Calculated properties

Crystal, Space group, System, Method, Result, lab value
InSbTe2, "P4/mmm, tetragonal", "lead dopant on an antimony site (Pb_Sb), 1 in 8", PBEsol, substitution energy -0.3 eV, -
BaSe2S, "P-42_1m, tetragonal", "potassium dopant on a barium site (K_Ba), 1 in 8", PBEsol, substitution energy 2.8 eV, -
Ba3W2O9, "R-3m, rhombohedral", "scandium dopant on a barium site (Sc_Ba) (site 2 of 2), 1 in 6", r2SCAN, mean distance from the doped site to its 12 nearest neighbours 2.854 Å; change in volume per atom -0.949 %, -
FeCoNi4, "Pmm2, orthorhombic", "neutral cobalt vacancy (V_Co), 36-atom cell, from the pure elements", PBEsol, formation energy 1.8 eV, -
CdHg2STe2 (100), "Imm2, orthorhombic", 6.7 Å film, rev-vdW-DF2, ionization potential 5.1 eV, -
BaNbRhO6 (11-20), "P312, trigonal", 5.3 Å film, PBEsol, surface energy 0.6 J/m2, -
LaNiFeAl2, P4/nmm, -, PBEsol, volume 17 Å³/atom, -
NiTi martensite (001), -, 4.6 Å film, HSE12s, calculated band gap 0.0 eV, "bulk NiTi (martensite, P21/m): band gap = 0 eV (metallic, no gap)"
Si3CGe2, "Cm, monoclinic", "neutral silicon vacancy (V_Si) (site 2 of 3), 36-atom cell", r2SCAN, mean outward shift of the defect site's first shell of neighbours -0.135 Å; largest shift of a host atom 0.363 Å, -
hafnium dioxide (HfO2), "Pbcn, orthorhombic", "(001) slab, 10.4 Å film", HSE06, calculated band gap 5.1 eV, bulk HfO2 (amorphous): band gap = 5.7 eV (electron energy loss spectroscopy)
Ba2CuO3, "Immm, orthorhombic", "phosphorus dopant on a copper site (P_Cu), 11.1% P", PBEsol, density of states within about 0.4 eV of the Fermi level 0.166 states/eV per atom, -
PbGe2Br6, "C2/m, monoclinic", "two-dimensional (2D) nanosheet, 2 layers", r2SCAN+rVV10, calculated band gap 2.6 eV, -